Computed values

Nb8V in I4/mmm (-0.8% uniaxial strain along [001]) was studied in PBEsol, where its density of states within about 0.2 eV of the Fermi level equals 1.459 states/eV per atom, its energy relative to the unstrained cell equals 0.627 meV/atom and its uniaxial stress, positive in tension equals -1.395 GPa.